When ScMn6Sn6 (space group P6/mmm) is calculated with DFT (r2SCAN), the net magnetization is 0.00 μ_B/atom.